DFT results

Within r²SCAN+rVV10, Ba-substituted polar orthorhombic ZrO2 with Ba on 3.12% of cation sites and 1.56% of the O sites vacant to compensate it ((001) film at -1% biaxial strain, one quasi-random Zr31BaO63 cell, uniform polarization reversal with the polar and spacer layers swapping roles) (remark: this method missed its lab check; real films switch at far lower fields) is found to have an intrinsic coercive field from the maximum slope of the switching path, forward of 10.4 MV/cm and an Ec (intrinsic, max. path slope, backward) of 7.9 MV/cm.

Within scalar-relativistic r²SCAN, a pair of neutral Mn and Sr atoms in vacuum (lowest electronic state found, head-on collision, by centre-of-mass energy) (remark: not checked against measurements) is found to have a r_min(E = 1000 eV) of 0.578 Å and a r_min(E = 3000 eV) of 0.3994 Å.

An O atom (bonded to 3 Ga; 3.07 Å from the defect) at an O vacancy (charge 0; the missing O was bonded to 2 Ga and 2 Zn; nearest metals Zn at 1.6 Å, Ga at 1.6 Å, Zn at 2.2 Å, Ga at 2.3 Å and Ga at 3.2 Å) in amorphous Ga-Zn-O with Ga:Zn = 5:1 was studied in DFT (r2SCAN) (remark: not checked against measurements; a learned potential made the glass; with the core hole its sign may differ), where its O 1s XPS binding energy shift (initial-state approximation) referenced to the mean of all O sites in the defect-free film equals 0.69 eV and its change in the atom's initial-state O 1s binding energy on introducing the defect equals 0.22 eV.

an unsupported (111) nanosheet comprising 5 cationic layers of orthorhombic Pca21-HfO2 (polar axis c, with 1 × (O added as a peroxide) on each face per 45 Å² cell) was studied in r²SCAN+rVV10 (remark: not checked against measurements), where its effective coordination number (ECoN) of cation layer 1 from the positive polar face equals 6.2, its effective coordination number (ECoN) of cation layer 2 from the positive polar face equals 6.6, its effective coordination number (ECoN) of cation layer 3 from the positive polar face equals 6.6, its effective coordination number (ECoN) of cation layer 4 from the positive polar face equals 6.6 and its effective coordination number (ECoN) of cation layer 5 from the positive polar face equals 6.1.

Within transition-state theory on r²SCAN+rVV10, the etch step (*Ge)2GeF2 + HF(g) → (*Ge)GeF3 + *GeH (HF breaking the Ge-Ge back bond; once the site has reacted with 1 HF) on H-Ge(111) surface with each top Ge atom singly terminated (1.25 nm² cell) (remark: this method missed its lab check on barriers) is found to have a log10 of the reaction rate per free site in s⁻¹ from the gas phase at 1 Torr and 25 °C of -15.3, a log10 of the reaction rate per free site in s⁻¹ from the gas phase at 1 Torr and 250 °C of -7.6, a log10 of the reaction rate per free site in s⁻¹ from the gas phase at 1 Torr and 600 °C of -3.3, a log10 of the rate constant in s⁻¹ for reaction from the adsorbed state at 25 °C of -12.4, a log10 of the rate constant in s⁻¹ for reaction from the adsorbed state at 250 °C of -1.9 and a log10 of the rate constant in s⁻¹ for reaction from the adsorbed state at 600 °C of 3.8.

An O atom (bonded to C and Hf) of intact adsorbed Hf(OMe)4 on bare Ru(0001) (coverage 0.99 per nm²) was studied in RPBE ΔSCF on r²SCAN+rVV10 geometries (remark: its lab check passed, but had no case like this; the hole is probably overscreened in this small cell), where its oxygen 1s electron binding energy below the Fermi level after calibration against a single experimental peak equals 531.32 eV.

Within LAK on r²SCAN geometries, a Zn atom (bonded to 4 O; 3.35 Å from the defect) at an O vacancy (charge 0; the missing O was bonded to 1 In, 1 Ga and 1 Zn; nearest metals Ga at 1.5 Å, Zn at 1.6 Å, In at 2.2 Å, Zn at 3.3 Å and Zn at 3.4 Å) in amorphous In-Ga-Zn oxide (In:Ga:Zn = 2:1:2) (remark: such values missed their lab check; a learned potential made the glass) is found to have a C_Q (e²qQ/h) of ⁶⁷Zn of -40.8 MHz.

Within r²SCAN with HSE06 band edges, Y-site Mn in YAl3N4 (Cm) (an ordered alloy, in the growth that favours it most, with chemical potentials relative to the elements of -0.36 eV for Mn and -2.89 eV for Y) (remark: the host itself is unstable; the chemical potentials are unsure; not checked against measurements) is found to have a ΔEf(q = +2) with the Fermi energy at the VBM of -3.98 eV, a ΔEf(q = +1) with the Fermi energy at the VBM of -2.90 eV, a ΔEf(q = 0) with the Fermi energy at the VBM of -1.13 eV, a ΔEf(q = -1) with the Fermi energy at the VBM of 1.29 eV, a ΔEf(q = -2) with the Fermi energy at the VBM of 5.86 eV and a defect formation energy at mid-gap of -1.13 eV.

The recoil ejection of GeH2 from the surface of H-terminated Si0.5Ge0.5(100)-(2×1) (one H per dimer atom) after addition of 2.4 HF per nm² (kick along the outward normal to the group GeH2 as a whole, which has 1 Ge-Si and 1 Ge-Ge bonds to the surface and whose Ge lies 2.98 Å below the highest atom, 1.22 nm² cell at 0 K) was studied in r²SCAN molecular dynamics (remark: not checked against measurements), where its threshold recoil energy equals 5.49 eV and its threshold recoil energy normalized to the frozen-atom removal energy equals 1.24.

Within binary-encounter-Bethe (BEB) theory on Hartree-Fock orbitals with an ωB97M-V threshold, gaseous BiOCl (name: chlorooxobismuth) (remark: not checked against measurements) is found to have a Maxwellian-averaged ionization rate coefficient at an electron temperature of 2 eV of 2.3e-16 m³/s, a Maxwellian-averaged ionization rate coefficient at an electron temperature of 3 eV of 1.9e-15 m³/s, a Maxwellian-averaged ionization rate coefficient at an electron temperature of 5 eV of 1.3e-14 m³/s and a Maxwellian-averaged ionization rate coefficient at an electron temperature of 10 eV of 6.5e-14 m³/s.

The reaction Si-CH3 + H2S → Si-SH + CH4 of one molecule with one Si-CH3 bond in hydrogenated amorphous silicon carbon nitride (SiCN:H) with 39 at.% H (model composition Si36N22C28H54) (at one 1.88 Å bond picked for a low transition state, with the attacked Si bonded to 1 N and 3 C, and the leaving C to 3 H and 1 Si at angles of 106°, 112° and 116° to the bond) was studied in r²SCAN on r²SCAN+rVV10 geometries (remark: barely checked against measurements; the glass is a bond-switching model; probably about 0.2 eV too low, to judge by coupled cluster on molecules), where its transition-state energy relative to the gas-phase molecule and pristine glass equals 1.90 eV and its activation barrier ΔE‡ referenced to the molecule's most stable precursor state at the bond equals 2.00 eV.

Within ωB97M-V//ωB97X-D3(BJ), the gas-phase dissociative ionization e⁻ + BMe3(AsH3) → BMe3 + AsH3⁺ + 2 e⁻ (remark: not checked against measurements) is found to have a 0 K thermochemical limit for the reaction of 9.77 eV.

Within transition-state theory on rev-vdW-DF2//r²SCAN+rVV10, the reaction Ru(C6H6)(chd) → Ru(C6H6)* + chd (with further changes of bonds; Ru(C6H6)(chd) = (benzene)(1,3-cyclohexadiene)ruthenium) on methylated amorphous SiO2 as a model for SiOCH, with 2.8 Si–CH3 nm⁻² and 1.4 OH nm⁻² (1.45 nm² cell, gas at 10 Pa) (remark: this method missed its lab check on sticking probabilities; a lower path may exist; one patch of a glass that a learned potential made; other bonds change too; the slab may have a lower form; with estimated vibrations) is found to have a log10 of the forward rate constant from the adsorbed state (s⁻¹) at 250 °C of -7.0.

Within RPBE//rev-vdW-DF2, the reaction Al(CH3CH(CH3)O)(CH3)2* → Al(CH3CH(CH3)O)(CH3)* + CH3* on Al-terminated Al3Ti(110) (remark: no saddle, as the path falls straight to the products; a reactant or product has no intact minimum) is found to have an apparent activation energy along the proposed path, relative to the reactant in the gas phase of -0.67 eV.

A nearest-neighbor P_{Si}–C_{i} pair in 4H-SiC (4H polytype, charge -1, C1 but nearly Cs symmetry, local vibrational mode: the 3rd highest of 3, in a phonon gap) was studied in DFT (r2SCAN) (remark: its lab check passed, but had no case like this), where its harmonic wavenumber equals 659 cm^-1, its harmonic vibrational wavenumber after ¹²C → ¹³C isotopic substitution of the defect's C equals 657 cm^-1 and its harmonic frequency with ¹³C replacing one ¹²C atom 1.83 Å from the defect's P equals 654 cm^-1.

A Ni_{i} center in c-BN (neutral) was studied in HSE06 (partly with r²SCAN force constants) + T-matrix (remark: not checked against measurements), where its frequency of resonant phonon scattering equals 3.3 THz.

Within LAK on r²SCAN geometries, an O atom (bonded to 3 In and 1 Ga; to 2 In and 1 Ga without the defect; 3.09 Å from the defect) at an O vacancy holding two H (charge +2; as one H on metal and a hydroxyl; the missing O was bonded to 1 In and 2 Ga; nearest metals In at 2.0 Å, Ga at 2.2 Å, Ga at 2.2 Å, Ga at 3.2 Å and In at 3.3 Å) in amorphous In-Ga-O with In:Ga = 1:1 (remark: such values missed their lab check; a learned potential made the glass; the structure isn't a minimum in HSE06) is found to have a C_Q(¹⁷O) of 2.21 MHz.

the Mg_Ni defect 0.7 Å beneath the Si-terminated (111) surface of NiSi2 (Mg relaxes off the site) was studied in RPBE on rescaled rev-vdW-DF2 geometries (remark: the same calculation in rev-vdW-DF2 missed its lab check on pure metals; reference state: metastable, as a structure with a displaced host atom lies lower), where its energy of segregation from the corresponding site 3.8 Å deep to this site (negative if favorable) equals -1.90 eV.

the first transition state in the aqueous cleavage of the Si-O bond of Si(OSiH3)3-OH (a cluster model of SiO2) by H3PO4 with H3O⁺ (3 further explicit waters, etchant at 1 mol/L, its parts already together, associative path; at this point: Si-O forms and H transfer) was studied in B3LYP-D4/C-PCM, where its Si(central)–O(leaving) bond length equals 1.761 Å, its imaginary frequency magnitude equals 404 cm^-1, its interatomic distance r(Si-O) for the developing bond equals 2.040 Å and its bond angle between the attacking and departing groups equals 176 °.

gaseous RhF2⁺ (triplet, cation of: rhodium difluoride) was studied in r²SCAN-D4//ωB97X-D3(BJ) (remark: the singlet is spin-contaminated, so the true gap is probably about twice this), where its ΔE(triplet → singlet) excluding zero-point energy equals 0.31 eV.

An O atom (neighbours Ga at 1.83 Å (which has 4 O), Ga at 1.86 Å (3 O), Zn at 1.97 Å (4 O); 3.02 Å from the defect) at an O vacancy (charge 0; the missing O was bonded to 1 In, 1 Ga and 1 Zn; nearest metals Zn at 1.3 Å, Ga at 2.0 Å, In at 2.4 Å, Ga at 3.2 Å and Ga at 3.5 Å) in a-InGaZnO4 obtained at a quenching rate of 270 K ps⁻¹ was studied in HSE06 ΔSCF on r²SCAN geometries (remark: not checked against measurements; a learned potential made the glass), where its ΔBE(O 1s) relative to the O mean in the defect-free film equals 0.45 eV.

A nearest-neighbor N_{O}–H_{i} pair in HfSiO4 (I4_1/amd, no. 141) (charge 0, C1 symmetry, local vibrational mode: the 2nd highest of 3, a bend or wag of H across its bond to N) was studied in HSE06 at r²SCAN's lattice (remark: may lie within the host's longitudinal optical band), where its harmonic wavenumber equals 1164 cm^-1.

Within HSE06 on r²SCAN geometries, heavily doped Ge (Fd-3m) with B substituting for 1.56% of the host atoms (6.8×10²⁰ cm⁻³) (periodic array of neutral dopants, at the undoped r2SCAN lattice, no spin-orbit coupling, conduction band edge taken at L) (remark: this method missed its lab check; the band edge that is followed isn't the host's outermost in this method) is found to have a computed change in the gap between the host-like VBM and CBM on doping of -0.051 eV.

WOI3 (Pnnm, no. 58) was studied in RPBE//rev-vdW-DF2 (remark: not checked against measurements; open d shells are described poorly without a U), where its heat of formation (from solid W and O₂ gas and I₂ gas) equals -0.6 eV per atom.